Calculated properties

- InAlGaN3 [Pmm2], 1 + 1 superlattice: PBEsol energy of formation -0.68 eV per atom